DFT results

- Zr2ZnSi (No. 38), (010)-oriented surface, 9.5 Å film: HSE06 density of states within about 0.2 eV of the Fermi energy 0.547 states/eV per atom